At the r2SCAN level, monoclinic W$_2$N$_3$ (Cm) shows a ρ of 12.52 g/cc, an energy above the convex hull of competing phases of -112 meV atom⁻¹, a crystal binding energy relative to isolated atoms of 6.62 eV atom⁻¹ and a DOS at the Fermi level of 0.02 per eV per atom.